Formula, System, Method, Nb partial atomic charge (IAO) [e], Intrinsic atomic orbital charge on the citrate ligand [e], ⟨q_IAO⟩ of the OH ligands [e], Most positive H atomic charge (IAO) [e]
aqueous [Nb(C6H5O7)(OH)3]⁻, "distorted octahedral, singlet, ligand bound by 1 alcohol O and 2 carboxyl O, protonated at carboxyl O; ligand, in any protonation state: citrate", ωB97M-V/SMD//B3LYP-D4 with no outer waters, 1.89, -1.84, -0.35, 0.421